| formula | space group | system | functional | remark | result |
|---|---|---|---|---|---|
| the reaction Rh(acac)3* → Rh(acac)2* + acac* on Rh(111) precovered with 3.2 C2H5 per nm² | - | 1.57 nm² cell, acac: acetylacetonate | harmonic transition-state theory on rev-vdW-DF2 | this method missed its lab check on clean surfaces' barriers; DFT didn't follow the whole path; may be too fast, as any rise to the separated fragments isn't counted | log10(k1/s⁻¹), forward step, T = 200 °C -1.9; log10(k1/s⁻¹), forward step, T = 300 °C 0.8; log10(k1/s⁻¹), forward step, T = 400 °C 2.8 |
| In_i point defect near the interface of a-Al2O3 on a-InGaZn4O7 | - | 4.6 Å into the amorphous Al2O3 from interface 1, bonded to 5 O at charge +3, bonded to 1 Al + 3 O at charge +1, Fermi level at the VBM of amorphous InGaZn4O7, against tetragonal In | DFT-r2SCAN | one site in one model; includes a wider rearrangement of the stack; not converged with the cell's size; not checked against measurements | defect formation energy E_f for q = +3 -4.07 eV |
| amorphous indium-gallium oxide (2:1 In:Ga) | - | hydroxyl's O at interstitial H (charge -1; with two electrons trapped on metals) | HSE06 on r2SCAN geometries | such values missed their lab check; a learned potential made the glass; most sites may ionize in a larger cell; some sites aren't minima in HSE06; some sites include a lasting rearrangement of the glass; most sites are probably less stable than at charge +1 | unsigned ¹⁷O QCC (C_Q), avg. of 33 sites 5.35 MHz; ¹⁷O NMR quadrupolar coupling magnitude abs(C_Q), lowest of 33 sites 3.41 MHz; upper end of the range of ¹⁷O C_Q magnitudes across 33 sites 7.17 MHz; variability (1 SD) in the magnitude of the ¹⁷O QCC (C_Q) across 33 sites 1.06 MHz; average of abs(C_Q) for oxygen-17 over the 5 sites where it is bound to 2 In 6.06 MHz; mean magnitude of the ¹⁷O quadrupolar coupling constant C_Q over the 10 sites coordinated by 2 In and 1 Ga 5.50 MHz |
| LaCl3(10-10) | - | reaction La* + 3 Cl* + PF3(g) → La vacancy + LaCl3(PF3)(g) at a top La atom (originally bonded to 8 Cl), surface area of 1.96 nm² per cell | HSE06-D3(BJ)//r2SCAN+rVV10 | not checked against measurements | net reaction energy per atom removed 4.63 eV |
| a free-standing (0001) film of 3 cation layers cut from wurtzite (P63mc) GaN | - | 2×2 cell, with 3 × (OH⁻ added on the positive face and H⁺ added on the negative face) per 35 Å² cell | r2SCAN+rVV10 | not checked against measurements | in-plane surface stress τ in the direction of the 6.37 Å cell vector (positive in tension) 1.84 N/m; surface stress τ transverse to the 6.37 Å unit-cell edge (τ > 0 tensile) 1.32 N/m; abs. shear surface stress (along the 6.37 Å cell axis) 0.01 N/m |
| bare Co(0001) | - | ordered monolayer of the thiol C11H25NS (R-SH → RS* + ½ H2, R = 11-aminoundecyl) | optB88-vdW on rev-vdW-DF2 geometries | not checked against measurements; a small difference, which magnifies errors | reaction energy per additional molecule as coverage goes from 3.81 to 4.76 nm⁻² (negative if favourable) -3.1 eV; reaction energy per additional molecule as coverage goes from 4.76 to 5.44 nm⁻² (negative if favourable) -2.9 eV |
| (2×1)-reconstructed Ge(100) with one Cl on every dimer atom after Cl→F exchange of 0.8 per nm² | - | reaction Cl(surface) + HF(g) → F(surface) + HCl(g), surface area of 1.28 nm² per cell | r2SCAN+rVV10 | this method missed its lab check on metals | cumulative average reaction energy up to this coverage, starting from zero 0.34 eV |
| gas-phase oxidative addition CuCp + CH3OH → CuH(CH3O)Cp | - | - | ωB97X-D3(BJ) | - | Cu Hirshfeld charge (first reactant) 0.42 e; d(O–H) of the reacting bond in the second reactant 0.96 Å; BO_Mayer(O–H) of the reacting bond in reactant 2 0.98; charge on the oxygen centre in the second reactant by Hirshfeld partitioning -0.26 e |
| α-quartz SiO2 | - | O-site S adjacent to Li at an interstitial site (S_O–Li_i), spin magnetic moments of 0 and 1 μB in charge states +1 and 0, respectively | DFT-HSE06 | one charge is never the lowest (negative U); the pair isn't bound at some charges | generalised configuration coordinate offset ΔQ between the +1 and 0 charge states 7.56 amu^½ Å; maximum ionic displacement between the +1 and 0 charge states 1.02 Å |
| amorphous In-Zn oxide (In:Zn = 1:1) | - | In atom (neighbours O at 2.15, 2.19, 2.20, 2.24 and 2.28 Å; H at 1.91 Å; nearest metal Zn at 3.14 Å; 1.91 Å from the defect) at an O vacancy holding two H (charge +2; as one H on metal and a hydroxyl; the missing O was bonded to 3 In; nearest metals In at 1.9 Å, In at 2.3 Å, In at 2.7 Å, Zn at 3.3 Å and Zn at 3.4 Å) | LAK ΔSCF on r2SCAN geometries | not checked against measurements; a learned potential made the glass; includes a lasting rearrangement of the glass; without the cell's charged background, about 0.2 eV higher per unit of positive charge | core-electron binding energy shift ΔCEBE of In 3d from the In mean in the defect-free film 0.16 eV |
| an extra K atom in amorphous W39Si23N38 | - | relaxed from the largest voids, mean over sites | RPBE on r2SCAN geometries | not checked against measurements; a learned potential made the glass; the glass settled further at some sites | solution energy with respect to elemental bulk K 0.81 eV |
| the reaction SiHCl3* → SiHCl2* + Cl* on Si-terminated TaSi2(10-12) precovered with 15.7 F per nm² | - | 1.53 nm² cell | r2SCAN+rVV10//rev-vdW-DF2 | the same calculation in rev-vdW-DF2 missed its lab check on clean surfaces' barriers; the layer has a lower arrangement that the search missed; the surface itself rearranges; counts from the reactant's rearranged layer; the top may be too high, as its layer is in a higher form than the reactant's; the search may have missed a lower arrangement of the layer; may include a further rebuilding of the surface; further bonds break past the saddle; it binds differently on the clean surface | change in transition-state energy from the clean surface, with both energies relative to the gas 2.60 eV |
| Pt2Al3 | P-3m1 | free-standing 0.75 nm diameter [10-10] nanowire, 20 atoms per repeat, as Al12Pt8 | PBEsol on rescaled r2SCAN geometries | partly reconstructed from the ideal cut; a lower structure may have been missed | electronic DOS per atom at the Fermi energy (smearing applied, Fermi energy in the bandgap) 0.222 states/(eV atom) |
| reaction TiCl4(g) + 12 SiH2I2(g) → TiSi2(s) + 6 SiI4(g) + 4 SiH3Cl(g) + 6 H2(g), per TiCl4 consumed | - | - | rev-vdW-DF2 | this method missed its lab check, putting depositions too far uphill | electronic energy of reaction -0.27 eV; reaction free energy ΔG(T = 200 °C, pi = 1 bar for each gas) -0.96 eV; reaction free energy ΔG(T = 300 °C, pi = 1 bar for each gas) -1.08 eV; reaction free energy ΔG(T = 400 °C, pi = 1 bar for each gas) -1.20 eV |
| the aqueous cleavage of the Si-N bond of Si(OH)2F-NHSiH3 (a cluster model of silicon nitride) by two HF | - | 3 further explicit waters, etchant at 1 mol/L, its parts already together, associative path | PBE0-D3(BJ)/SMD//B3LYP-D4 | this method missed its lab check; the change with temperature is unreliable; ωB97M-V's Si-N barriers are far below those from measured etch rates | log10(k_Eyring/s⁻¹) per bond at 80 °C with 1 mol/L pre-associated etchant 4.4 |
| Si(110) with a monolayer of H (one on each outermost Si atom) | - | etch step (*Si)Si(OH)3 + H2O(g) + H2O(g) → *SiH + H2O(g) + Si(OH)4(g) (H2O breaking the last Si-Si back bond, with a second H2O as the proton's relay; once the site has reacted with 2 H2O), simulation cell of 1.25 nm² | r2SCAN+rVV10 | this method missed its lab check on barriers; a lower path may exist; in some methods the barrier is that of a needless saddle; the relay never takes the proton | barrier height ΔE‡ above the adsorbed pre-reaction complex 1.28 eV; transition-state energy relative to the separated reactants 0.22 eV; largest forward energy span between any two states of the reaction profile, including desorption 1.28 eV |
| cubic Y2O3 | Ia-3 | O-site F adjacent to Y-site Hf (F_O–Hf_Y), minimum-energy configuration at every charge state | DFT-r2SCAN | the supercell may bias an open shell's anisotropy; not checked against measurements | lower bound over defect orientations of the formation energy change per unit tensile biaxial strain in the (001) plane, charge -1, Fermi level at VBM -50 meV/%; biaxial strain coefficient of the defect formation energy ((001) plane, tensile positive), highest value over all orientations, charge state -1, Fermi energy at the valence-band edge -10 meV/%; strain derivative of the defect formation energy for uniaxial stress along [110] (tensile strain positive), charge state -1, EF at the VBM, minimum over defect orientations -44 meV/%; max. dE_f/dε over orientations (uniaxial stress ∥ [110], tensile ε > 0, q = -1, EF = E_VBM) 30 meV/% |
| zinc blende Zn0.67Mg0.33O:S with S on 2.08% of anion sites | - | stress-free, Zn32Mg16O47S SQS supercell, one configuration | r2SCAN+rVV10 | - | ECN(Zn) 3.9; average length of bonds to Zn 1.975 Å; ECN(Mg) 4.0; average length of bonds to Mg 1.963 Å; ECN(O) 4.0; average length of bonds to O 1.969 Å |
| monoclinic ZrO2 | - | O-site C adjacent to Zr-site Sr (C_O–Sr_Zr), charge +1, spin 1/2, on the O site with 3 Zr at a mean 2.09 Å, about C1 symmetry, nucleus: O with 4 Zr at 2.13 to 2.28 Å, 3.09 Å from the atom with the most spin | PBEsol on HSE06 geometries | this charge is never the stable one | ¹⁷O A_iso -4.02 MHz; anisotropic ¹⁷O hyperfine coupling constant b (A∥ = a + 2b) -4.67 MHz; ¹⁷O quadrupole coupling constant 0.39 MHz; Voronoi spin population of the atom 0.036 electrons |
| Zn-doped GaAlAs2 (P-4m2, 6.25% of Ga sites substituted, 6.8×10²⁰ cm⁻³) | - | ordered alloy phase, periodic dopants in the neutral charge state, lattice vectors of the r2SCAN-relaxed undoped host | DFT-r2SCAN | not checked against measurements | SOC-induced change in E_VBM − EF (undoped host, rigid-band approximation, same hole concentration) 0.087 eV |
| CuAu-ordered GaAlAs2 | P-4m2 | Fe on Al's site, an ordered alloy | DFT-r2SCAN | - | no. of unpaired e⁻ (charge 0) 5; no. of unpaired e⁻ (charge -1) 4; μ_Fe in the PAW sphere at defect charge state q = 0 3.58 μ_B; μ_Fe in the PAW sphere at defect charge state q = -1 3.27 μ_B |
| CuAl2 | I4/mcm | interstitial N next to a vacancy of Al | LAK + defect scattering theory | not checked against measurements | direction-averaged residual resistivity per atomic percent in the dilute limit 16.6 μΩ cm per at.% |
| amorphous In-Ga-Zn oxide (In:Ga:Zn = 2:3:1) | - | Zn atom (bonded to 5 O; 2.63 Å from the defect) at interstitial H (charge -1; as H on metal; nearest metals In at 1.8 Å, Ga at 1.9 Å, In at 2.5 Å, Zn at 2.6 Å and In at 3.2 Å) | DFT-r2SCAN | not checked against measurements; a learned potential made the glass; usually not the lowest form at this charge; without the cell's charged background, about 0.2 eV higher per unit of positive charge; with the core hole its sign may differ | initial-state Zn 1s binding energy relative to the average for zinc in the defect-free film 0.01 eV; Zn 1s binding energy shift in the initial-state approximation, relative to the same atom without the defect -0.14 eV |
| bare Mo(110) | - | band of the skeletal bend at B bonded to two F and Mo (the higher in wavenumber of 2 such; one mode per cell) at the reacting site before the step F* + BF2* → BF3 (earlier: BF3 dissociates at its bond to F), 1.1 nm² cell | rev-vdW-DF2 | not checked against measurements | absolute IR intensity A per cell (E-field perpendicular to the surface) 8.2 km/mol |
| amorphous In-Zn oxide (In:Zn = 1:5) | - | Zn atom (with a share of the trapped electrons; neighbours O at 1.98, 2.06 and 2.09 Å; nearest metal Zn at 2.60 Å; 1.67 Å from the defect) at an O vacancy (charge 0; the missing O was bonded to 1 In and 3 Zn; nearest metals Zn at 1.7 Å, Zn at 1.7 Å, Zn at 1.7 Å, In at 2.5 Å and In at 3.4 Å) | DFT-r2SCAN | such values missed their lab check; a learned potential made the glass | ⁶⁷Zn quadrupole coupling constant (C_Q) 14.6 MHz; electric field gradient asymmetry parameter 0.67 |
| AlN | - | Al-site Be adjacent to Al-site Hf (Be_Al–Hf_Al), charge +1, C1 symmetry, atom: the defect's Be, with 3 N as neighbours | PBEsol at r2SCAN's lattice | - | ωE (stiffest axis, all other atoms clamped) 672 cm^-1 |
| amorphous 5:1:6 indium-gallium-zinc oxide | - | In atom (bonded to 5 O at 2.06 to 2.21 Å), melt-quench model no. 5, without defects | LAK on r2SCAN geometries | such values missed their lab check, which had only other elements; a learned potential made the glass | ¹¹⁵In quadrupole coupling C_Q (eQV_zz/h) -137 MHz |
| amorphous Ga-Zn oxide (Ga:Zn = 2:1) | - | O atom (neighbours Ga at 1.85 Å (which has 5 O), Ga at 1.86 Å (5 O), Zn at 1.87 Å (4 O)), defect-free, quenched sample 2, 1 eV broadening, energy scale calibrated to ZnO's measured peak | r2SCAN with half a core hole | such values missed their lab check; a learned potential made the glass | O K-edge onset energy (σ = 0.25 Mb) 532.73 eV; O K-edge XAS centroid (528–548 eV) 539.55 eV; E_peak (O K-edge XAS, peak 1 of 3) 535.6 eV; O K-edge photoabsorption peak location (no. 2 of 3) 542.6 eV; O K-edge XANES peak position (peak 3 of 3) 546.7 eV |
| β-Si3N4 | - | N-site Se (Se_N), N 2c site on the threefold axis, -1 charge state | DFT-PBEsol | its small supercell probably lowers the symmetry | nearest-neighbor Se–Si distance 2.16 Å; Se–Si stretching force constant for the nearest Si atom 15.5 eV/Å²; d(Se–Si) for the 2nd closest Si atom 2.17 Å; Se–Si stretching force constant for the 2nd nearest Si atom 14.5 eV/Å²; 3rd shortest Se–Si interatomic distance 3.07 Å; k_stretch(Se–Si) for the 3rd nearest Si 1.5 eV/Å² |
| (CH3)2NNH2 on iridium(111) with a Me-amd precoverage of 2.5 per nm² | - | 1.61 nm² cell, Me-amd: N,N'-dimethylacetamidinate | RPBE//rev-vdW-DF2 | the same calculation in rev-vdW-DF2 missed its lab check on clean surfaces | adsorbate binding energy (negative = attractive) 0.68 eV |
| the gas-phase ligand exchange WOF4 + In(CH3)3 → WO(CH3)F3 + In(CH3)2F | - | - | transition-state theory with Eckart tunneling on PBE0-D3(BJ)//ωB97X-D3(BJ) | not checked against measurements | log₁₀ of the second-order rate constant (cm³ molecule⁻¹ s⁻¹) in the infinite-pressure limit at 100 °C -17.7; log₁₀ of the second-order rate constant (cm³ molecule⁻¹ s⁻¹) in the infinite-pressure limit at 200 °C -17.1; log₁₀ of the second-order rate constant (cm³ molecule⁻¹ s⁻¹) in the infinite-pressure limit at 300 °C -16.7; log₁₀ of the second-order rate constant (cm³ molecule⁻¹ s⁻¹) in the infinite-pressure limit at 400 °C -16.4 |
| cubic Cu | Fm-3m | cleavage along a (100) plane doped with Si at Cu sites, 1 Si per 4 primitive in-plane unit cells (planar density 3.92 × 10¹⁴ cm⁻²), electrically neutral cell, cleaved between layers initially 1.79 Å apart, Si on the relaxed fracture surface | DFT-r2SCAN | - | QTAIM atomic charge q(Si) -0.02 e; closest Si-Cu contact 2.475 Å; z(Si) − z(topmost host atom) -0.06 Å |